Computed values

PBEsol predicts that TiNiSi (space group P-62m) has a ΔEf of -0.9 eV atom⁻¹. r2SCAN+D3(BJ) gives HfVS2Se2 (space group C2/m) (remark: doubtful: it includes the strain energy of another functional's geometry) a ΔEf of -1.3 eV atom⁻¹. PBEsol gives InGa2AlSe6 (space group C2/c) a ΔEf of -0.6 eV atom⁻¹. LDA gives Al₄As₃P (space group #221) a ΔEf of -0.3 eV atom⁻¹. PBEsol gives Ag₃AuGeSb₃ (space group #123) a ΔEf of 0.2 eV atom⁻¹. PET-OMat-S (machine-learned potential) predicts that B₂Mo₅P (space group #140) has a ΔEf of -0.4 eV atom⁻¹. HSE06 predicts that AuC₂Cr₄Ge (space group #187) (remark: doubtful: it includes the strain energy of another functional's geometry) has a ΔEf of 0.5 eV atom⁻¹. LDA predicts that GaTi₃ (space group #59) (remark: doubtful: it includes the strain energy of another functional's geometry) has a ΔEf of -0.3 eV atom⁻¹. PBEsol predicts that H₂Ta (space group #225) has a ΔEf of -0.2 eV atom⁻¹. MACE-MPA-0 (machine-learned potential) gives CoFeMn₂ (space group #160) a ΔEf of 0.0 eV atom⁻¹. vdW-DF3-opt1 predicts that NbPd7 (space group I4/mmm) (remark: doubtful: it includes the strain energy of another functional's geometry) has a ΔEf of -0.3 eV atom⁻¹. HSE06 gives Cu₃LaP₂ (space group #12) (remark: doubtful: it includes the strain energy of another functional's geometry) a ΔEf of -0.7 eV atom⁻¹. r2SCAN+D3(BJ) gives AsP₂S₆ (space group #162) a ΔEf of -0.1 eV atom⁻¹. LDA gives OSe₄Te (space group #5) a ΔEf of -0.1 eV atom⁻¹. PET-MAD-S 1.6 (machine-learned potential) gives L12 Pt₃Ti a ΔEf of -0.9 eV atom⁻¹. PBEsol gives Sb₂VZr₆ (space group #189) a ΔEf of -0.5 eV atom⁻¹. SevenNet-l3i5 (machine-learned potential) gives Au₆Ba₃CdMg₃Zn₂ (space group #5) a ΔEf of -0.6 eV atom⁻¹. HSE06 predicts that BCCoZr (space group #129) (remark: doubtful: it includes the strain energy of another functional's geometry) has a ΔEf of -0.5 eV atom⁻¹. r2SCAN+D3(BJ) gives Cu₇Sc₃Zn₂ (space group #166) (remark: doubtful: it includes the strain energy of another functional's geometry) a ΔEf of -0.2 eV atom⁻¹. PBEsol gives O₃SnTa (space group #5) a ΔEf of -2.2 eV atom⁻¹. SG4 predicts that Ga₃Mo₂Ta₄Zn (space group #38) has a ΔEf of -0.2 eV atom⁻¹. MACE-MPA-0+D3(BJ) (machine-learned potential) predicts that InGeS3 (space group C2/m) has a ΔEf of -0.5 eV atom⁻¹. PBEsol gives Ag₃AuLa₄Si₄ (space group #44) a ΔEf of -0.7 eV atom⁻¹. PBEsol predicts that Al₂K₂SSe₃ (space group #1) has a ΔEf of -1.1 eV atom⁻¹.